Simulation summary

According to r²SCAN+rVV10, a surface O atom (bonded to 3 Al; 3.8 Å below the adsorbate-free surface's top heavy atom) beside reacted ZnEt2 (split into C2H5Zn (on O) and C2H5 (on Al)) on amorphous Al2O3 with 7.2 OH per nm² (coverage 0.45 per nm²) (remark: one small patch, and a learned potential made the glass; the surface is metastable, as it has a lower form; other products may be lower) has a min. O-Al bond distance of 1.79 angstrom and a maximum O–Al bond length of 1.87 angstrom. According to HSE06 on r²SCAN geometries, a Zn atom (bonded to 4 O at 1.91 to 2.00 Å) in a-InGaZnO4 model prepared by cooling at 3 K/ps (defect-free, quenched sample 4) (remark: such values missed their lab check; a learned potential made the glass; the sign means little, as η is near 1) has a ⁶⁷Zn C_Q of 17.2 MHz. At the ωB97M-V//r²SCAN+rVV10 level, the reaction Si3H8(g) + H* → SiH3* + Si2H6(g) (exchange with a surface group; the molecule's Si atom gives one of its own H atoms to the leaving group, and takes the surface's) at a surface Si atom on H-covered Si(001)-2×1, strained by +1.5% in its plane (2.44 nm² cell) (remark: not checked against measurements; the saddle covers only part of the step) shows an activation barrier from the adsorbed state of 2.06 eV, a transition-state energy relative to the separated reactants of 1.44 eV, a backward barrier from the adsorbed products of 2.06 eV and an overall activation energy, largest rise from any state to a later one, with desorption included of 2.06 eV. At the RPBE//rev-vdW-DF2 level, SiH2F2* dissociation to SiHF2* + H* at the (211) surface of iridium (remark: not checked against measurements) shows a reaction energy for separately adsorbed reactants and products of -1.72 eV. At the PBEsol on r²SCAN+rVV10 geometries level, Zr-substituted perovskite CaTiO3 (3 Zr on Ti sites per 8 formula units) (one quasi-random cell, stress-free, space group P1, pseudocubic axes a ≤ b ≤ c) (remark: not checked against measurements) shows a mean Ca Born charge Z* parallel to a of 2.39 e, a ⟨Z*_bb⟩ of Ca of 2.44 e, a mean cc component of the Born effective charge tensor of Ca of 2.45 e, a mean Zr Born charge Z* parallel to a of 5.97 e, a ⟨Z*_bb⟩ of Zr of 6.11 e and a mean cc component of the Born effective charge tensor of Zr of 6.40 e. According to scalar-relativistic r²SCAN, an isolated pair of neutral O and Pt atoms (lowest electronic state found, relative to the separate atoms) (remark: not checked against measurements; lacks spin-orbit coupling, which matters here) has an interaction energy at a separation of 0.8 Å of 158.7 eV, an interaction energy at a separation of 0.9 Å of 91.29 eV, an interaction energy at a separation of 1 Å of 51.86 eV, an interaction energy at a separation of 1.1 Å of 27.90 eV, an interaction energy at a separation of 1.2 Å of 13.25 eV and an interaction energy at a separation of 1.3 Å of 4.470 eV. At the r²SCAN+rVV10 level, the reaction SiMe3(NHSiMe3) → C6H18NSi2* + H* (by C-H scission, with the H going to the surface's N; SiMe3(NHSiMe3) = hexamethyldisilazane) on clean TiN (100) facet (1.16 nm² cell) shows a q_Bader of the reacting Ti atom at the transition state of 1.87 e, a q_Bader of the reacting N atom at the transition state of -1.74 e, a q_Bader of the reacting C atom at the transition state of -1.19 e and a q_Bader of the reacting H atom at the transition state of 0.35 e. At the rev-vdW-DF2//r²SCAN+rVV10 level, the reaction O-H* + Ru(EtCp)2 → O-Ru(EtCp)* + EtCpH (Ru(EtCp)2 = bis(ethylcyclopentadienyl)ruthenium) at a full inhibitor layer of 1,2,4-triazole (bound by triazole + OH* → C2H2N3* + H2O; 3.4 per nm²), less one molecule per cell, on non-crystalline SiO2 with 4.1 surface OH groups per square nanometer (1.45 nm² cell) (remark: not checked against measurements; one patch of a glass that a learned potential made; the slab has a lower form) shows a transition-state energy relative to the separated reactants of 1.35 eV, an E_a from the adsorbed state of 2.20 eV, a ΔE_rxn (separated reactants → adsorbed products) of 0.48 eV and a net reaction energy with reactants and products at infinite separation of 1.69 eV. At the r²SCAN+rVV10 level, an unsupported 5-cation-layer HfO2 (111) slab cleaved from the monoclinic P21/c phase (with 3 HCl taken up on each face per 49 Å² cell) (remark: not checked against measurements) shows a surface stress σ_s parallel to the 7.26 Å side of the cell (+ tensile, − compressive) of -0.03 N/m, a surface stress perpendicular to the 7.26 Å cell edge (tensile positive) of -0.61 N/m and an absolute off-diagonal component of the surface stress tensor, with one axis along the 7.26 Å cell edge of 1.18 N/m. According to r²SCAN+rVV10, wurtzite-structure Al0.67Sc0.33N with 12.5% cation-site occupancy by titanium and 4.17% charge-compensating metal-site vacancies (stress-free, one quasi-random Al24Sc16Ti6N48 cell, uniform polarization reversal through the layered hexagonal structure) has an average anion displacement relative to the cations of 0.730 angstrom and a mean effective charge of an anion over its switching displacement of -3.12 e. At the LAK on r²SCAN geometries level, an O atom (bonded to 2 Ga and 2 Zn; 2.86 Å from the defect) at an O vacancy holding one H (charge +1; as H on metal; the missing O was bonded to 1 In, 1 Ga and 1 Zn; nearest metals Ga at 2.0 Å, Zn at 2.3 Å, In at 2.7 Å, Zn at 3.3 Å and Zn at 3.5 Å) in non-crystalline In–Ga–Zn oxide with [In]:[Ga]:[Zn] = 1:3:6 (remark: such values missed their lab check; a learned potential made the glass; includes a lasting rearrangement of the glass) shows a ¹⁷O QCC (C_Q) of -1.77 MHz. At the ωB97M-V//PBE0-D3(BJ) level, the gas-phase reaction AsH3 + HF → AsH2F + H2 (remark: not checked against measurements; the barrier from the reactants' complex may be much higher) shows an enthalpy of activation, ΔH‡, at T = 298 K for a single step, with separated reactants as the zero of enthalpy of 221.6 kJ/mol, a G_TS − ΣG(separated reactants) at 298 K and 1 bar, one step of 256 kJ/mol, a G_TS − ΣG(separated reactants) at 500 K and 1 bar, one step of 280 kJ/mol and a G_TS − ΣG(separated reactants) at 700 K and 1 bar, one step of 304 kJ/mol. At the HSE06-D3(BJ)//r²SCAN+rVV10 level, the reaction Hf* + 4 F* + 3 SiCl4(g) → Hf vacancy + HfFCl3(g) + 3 SiFCl3(g) at a top Hf atom (originally bonded to 6 F) on amorphous-phase HfOF2 (1.39 nm² cell) (remark: r2SCAN+rVV10 missed its lab check on which materials etch; one site of one small amorphous model) shows an energy of the overall reaction per atom removed of 1.61 eV. According to rev-vdW-DF2, the reaction Mo(NH2)(HF)F5* → Mo(NH2)F5* + HF* on Mo/N-terminated β-Mo2N(001) (remark: this method missed its lab check) has a reaction barrier measured from the adsorbed reactant of 0.10 eV. According to CCSD(T)//PBE0-D3(BJ), the gas-phase reaction TaEt5 + H2O → TaEt4(OH) + C2H6 (remark: not checked against measurements; the barrier from the reactants' complex may be much higher) has an enthalpy of activation, ΔH‡, at T = 298 K for a single step, with separated reactants as the zero of enthalpy of 16.6 kJ/mol. At the harmonic transition-state theory on optB88-vdW//rev-vdW-DF2 level, conversion of surface-bound cyclo[C(CHCH2)CHCH(O)CHCHCH] to cyclo[C(CCH2)CHCH(O)CHCHCH] by O adatoms, with OH* as co-product, on Mo(111) (remark: the same calculation in rev-vdW-DF2 missed its lab check on barriers) shows a log₁₀(k_1/s⁻¹), forward step, per site with θ = 1 for each adsorbed reactant, T = 200 °C of 2.3, a log₁₀(k_1/s⁻¹), forward step, per site with θ = 1 for each adsorbed reactant, T = 300 °C of 4.1, a log₁₀(k_1/s⁻¹), forward step, per site with θ = 1 for each adsorbed reactant, T = 400 °C of 5.4 and a log10 of the reverse rate constant in s⁻¹ at 300 °C, per site at unit coverages of 10.2. At the PBEsol ΔSCF on r²SCAN+rVV10 geometries level, a C atom (bonded to 3 H and N; C-N 1.48 Å; one of 7 alike) of intact adsorbed Hf(NMe2)4 on non-crystalline Si3N4 functionalized with NH2 at 4.3 groups/nm² and NH at 4.3 groups/nm² (coverage 0.86 per nm²) (remark: not checked against measurements; one small patch, and a learned potential made the glass; the surface is metastable, as it has a lower form; a bond of the surface opens) shows a C 1s XPS chemical shift vs. C bonded to 3 H and one N in gaseous tetrakis(dimethylamido)hafnium of -1.21 eV. At the r²SCAN+rVV10 level, a top Hf atom (originally bonded to 6 F) carrying 1 OCH3 (the surface has 1 F fewer) on amorphous-phase HfF4 (1.39 nm² cell) (remark: one site of one small amorphous model) shows a q_Bader(Hf) of 2.82 e, a net Bader charge of all ligands of -0.54 e, a Δz of the Hf atom (positive outward) of 0.02 angstrom, a minimum Hf-surface bond length of 2.09 angstrom and a CN of Hf to the surface (remaining bonds, excluding ligands) of 4. At the r²SCAN-D4/SMD//B3LYP-D4 level, the aqueous cleavage of the Hf-O bond of Hf(OH)2F-OHf(OH)3 (a cluster model of HfO2) by H2O2 (keeping its O-O bond) (3 further explicit waters, etchant at 1 mol/L, a path on which the metal first binds the new group) (remark: this method missed its lab check; the change with temperature is unreliable; the metal has fewer neighbors than in many solids, so may react far more easily than its film; the metal may hold too few waters; ωB97M-V's barriers on metals are below measured ones; forms with a further bridge, which can be much lower, were left out) shows a common logarithm of the transition-state theory (TST) rate per bond per second in 1 molar etchant at 80 °C of 5.6. At the r²SCAN+rVV10 level, the reaction Si-Si + H2O → Si-OH + H-Si of one molecule with one Si-Si bond in hydrogenated amorphous silicon, with 10% H (modelled as H12Si108) (at one 2.34 Å bond picked as typical, with the attacked Si bonded to 4 Si, and the leaving Si to 4 Si at angles of 106°, 106° and 109° to the bond) (remark: a learned potential made the glass; other bonds change too; some cells of the glass have a lower form; the highest of 2 saddles; a higher saddle may lie on the way) shows a transition-state ΔZPE with respect to the free molecule and the bare glass of -0.10 eV. At the ωB97M-V/SMD//B3LYP-D4 level, the aqueous cleavage of the Si-N bond of Si(OSiH3)(NH2)2-NHSiH3 (a cluster model of silicon oxynitride) by H3PO4 (3 further explicit waters, etchant at 1 mol/L, associative path) (remark: this method missed its lab check) shows a ΔE_el(separated reactants → reactant complex) of -68.7 kJ/mol, an electronic energy of TS1 (Si–O bond formation) relative to the isolated reactants of -74.9 kJ/mol, a first-intermediate (adduct) electronic energy relative to the free reactants of -116.8 kJ/mol, a ΔE_elec of the H-transfer transition state TS2 vs. separated reactants of -101.7 kJ/mol, an E_elec rel. to isolated reactants (2nd intermediate, adduct) of -144.2 kJ/mol and an electronic energy of transition state 3, where the silicon–oxygen bond forms, relative to infinitely separated reactants of -122.1 kJ/mol. At the RPBE//r²SCAN+rVV10 level, the reaction MoO2Br2 → MoO2Br* + Br* on bare copper(111) (0.88 nm² cell) (remark: r2SCAN+rVV10 missed its lab check on barriers; a structure isn't fully relaxed; an unconfirmed saddle) shows a transition-state energy relative to the separated reactants of 0.49 eV. At the PBE0-D3(BJ)//ωB97X-D3(BJ) level, gaseous YCl3(C2H4) (name: trichloro(ethylene)yttrium) (remark: not checked against measurements) shows a vertical ionization energy of 10.55 eV, a vertical electron affinity of 1.03 eV, an adiabatic EA of 1.94 eV and a VDE (anion) of 2.82 eV. At the optB86b-vdW level, a bilayer of WSSe (S-W-Se from the bottom) on WSSe (Se-W-S from the bottom) in AbA BaB stacking (sites lettered from the bottom, anions in capitals) (remark: not checked against measurements) shows a calculated band gap of 1.15 eV.